At the r²SCAN with semicore states level, an O atom (bonded to 2 In and 1 Ga at 1.81 to 2.19 Å) in amorphous InGaZnO4 quenched at 3 K/ps (undefected host, quenched structure no. 2) (remark: such values missed their lab check; a learned potential made the glass) shows an oxygen-17 quadrupolar coupling C_Q of 4.35 MHz.